Calculated properties

EuHg7Zn8Se8S8 [R3m] by HSEsol -> mean atomic volume 24.1 Å^3/atom
cubic AuRuTa2 [Fm-3m] by r²SCAN (remark: the magnetic order is undecided) -> magnetic moment per atom 0.00 Bohr magnetons per atom